First-principles data

## Lu3O4Br (space group P4/mmm)
LDA results
formation enthalpy: -3.46 eV atom⁻¹

## Au3Ag7 (space group C2/m)
GGA-PBEsol results
mean atomic volume: 16.7 Å³ per atom

## PtP (space group R-3m), -4.5% biaxial strain in the (0001) plane
r²SCAN results
cell length a: 3.755 Å
lattice parameter c: 17.18 Å
calculated density: 10.74 g/cc
average distance from each atom to its closest neighbor: 2.308 Å
minimum first-shell coordination distance d_min of P: 2.308 Å
maximum first-shell bond length around phosphorus: 3.207 Å

## BaSrAu3Al4As (space group Pmm2)
MS-PBEl results
average DOS within approximately ±0.2 eV of the Fermi level: 0.477 states/eV per atom

## Mg2SiO4 (space group Cmc21)
HSE results
calculated electronic band gap: 6.78 eV
measured: Mg2SiO4 (forsterite, Pnma): band gap = 8.4 eV (single crystal)

## K2InH5 (space group P4/mmm)
PET-OMAD-S (machine-learned potential) results
GH: 10.06 GPa
E_Hill: 25.01 GPa
elastic modulus C11: 29.52 GPa
elastic modulus C12: 3.28 GPa
elastic modulus C13: 7.89 GPa
elastic modulus C33: 58.02 GPa

## LaO2 (space group P42/mnm)
rSCAN results
remark: doubtful: it includes the strain energy of another functional's geometry
formation enthalpy: -2.65 eV atom⁻¹

## BaSr2MgAs2O (space group I4mm), on the lattice of BaSr2MgSb2O
TASK results
conduction-band effective mass: 0.20 m0

## YHg2Ga2 (space group I4/mmm), on the lattice of YZn2Ga2
r²SCAN results
calculated electronic band gap: 0.00 eV

## LuFeNSe (space group P4/mmm)
OFR2 results
remark: not the ground state
total magnetic moment per atom: 0.80 μB/atom

## La2SbS (space group Imma)
r²SCAN results
calculated density: 5.883 g/cc
average distance from each atom to its closest neighbor: 3.080 Å
cell length a: 8.842 Å
b lattice parameter: 12.49 Å
lattice parameter c: 8.823 Å
mean bond length between the S site and its 6 nearest neighbours: 3.082 Å

## Sr2Cu2SiGe3 (space group Amm2)
HSE results
average DOS within approximately ±0.2 eV of the Fermi level: 0.284 states/eV per atom

## SnSeTe (space group C2/m), +1% biaxial strain in the (100) plane
LDA results
mean atomic volume: 27.1 Å³ per atom

## RaMgAsH (space group P3m1)
GGA-PBEsol results
mean atomic volume: 23.0 Å³ per atom

## Y6PdIn2 (space group P-62m)
r²SCAN results
formation enthalpy: -0.53 eV atom⁻¹

## In2SnSe (space group Pmn21)
AM05 results
average DOS within approximately ±0.2 eV of the Fermi level: 0.116 states/eV per atom